First-principles data

## Hf3N6TaZr2 (No. 156)
LDA results
remark: doubtful: it includes the strain energy of another functional's geometry
formation energy: -2.0 eV per atom

## LaScSi (No. 139)
PET-OMat-S (machine-learned potential) results
formation energy: -0.6 eV per atom

## Cd2GaBiO6 (R3)
MACE-MPA-0 (machine-learned potential) results
formation energy: -1.3 eV per atom

## Hf2PtS4Te2 (No. 156)
r2SCAN results
remark: doubtful: it includes the strain energy of another functional's geometry
formation energy: -1.2 eV per atom

## Al5Co3IrPt (No. 99)
BEEF-vdW results
formation energy: -0.7 eV per atom

## AgHg2MgTe4 (No. 40)
HSE06 results
formation energy: -0.4 eV per atom

## Au2CaS4Si (No. 23)
PBEsol results
remark: doubtful: it relaxed to a cell whose proportions differ from the given one's by over 8%
formation energy: -0.8 eV per atom

## Bi2GeN (No. 194)
vdW-DF2 results
remark: doubtful: it includes the strain energy of another functional's geometry
formation energy: 0.7 eV per atom

## SiTe3Y (No. 162)
rev-vdW-DF2 results
formation energy: -0.8 eV per atom

## Cd3SSe5Zn3 (No. 156)
PET-OMat-S (machine-learned potential) results
formation energy: -0.6 eV per atom

## AgAuIn8 (C222)
PBEsol results
formation energy: -0.1 eV per atom

## GaPu (No. 65)
PBEsol results
formation energy: -0.5 eV per atom